DFT results

Calculations on VLi5O2F4 [P31m] (NSP calculation) with r²SCAN+U yield a volume per atom of 8 Å³/atom.